Calculated properties

When substitutional C on the O site in α-quartz SiO2 (space group P3221) (charge -2, atom: O with 1 Si at 1.54 Å, 1.9 Å from the defect) is calculated with r2SCAN, the Bader charge of O (ground state) is -1.54 e and the change in the Bader charge of O (from the perfect crystal) is 0.08 e. When P on Al's site in alpha-Al2O3 (space group R-3c) (charge 0, atom: O with 3 Al at 1.78 to 1.92 Å, 2.4 Å from the defect) is calculated with r2SCAN, the Bader charge of O (ground state) is -1.61 e and the change in the Bader charge of O (from the perfect crystal) is 0.06 e.